Computed values

With PET-OMat-S (machine-learned potential), we obtain for Cr$_{4}$Mg (I4/m) (remark: without LO-TO splitting) a maximum zone-center phonon frequency (no LO-TO splitting) of 368 cm-1. With PET-OMAD-S (machine-learned potential), we obtain for Ag2PbSSe2 (Cmc21) (remark: without LO-TO splitting) a maximum zone-center phonon frequency (no LO-TO splitting) of 238 cm-1.